Calculated properties

orthorhombic Pt₂W (space group Immm, orthorhombic) was studied in HSE06 (remark: not checked against measurements), where its ballistic conductance per area (across the (111) plane) equals 0.982 ×10¹⁵ S/m² and its ballistic conductance per area (mean over all planes) equals 0.800 ×10¹⁵ S/m². Within r²SCAN, tetragonal Cu₂LaSi₂ (space group I4/mmm, tetragonal) (remark: not checked against measurements) is found to have a ballistic conductance per area (across the (001) plane) of 0.506 ×10¹⁵ S/m², a ballistic conductance per area (across the (100) plane) of 0.481 ×10¹⁵ S/m², a ballistic conductance per area (across the (110) plane) of 0.454 ×10¹⁵ S/m², a ballistic conductance per area (across the (101) plane) of 0.489 ×10¹⁵ S/m², a ballistic conductance per area (across the (111) plane) of 0.465 ×10¹⁵ S/m² and a ballistic conductance per area (mean over all planes) of 0.492 ×10¹⁵ S/m².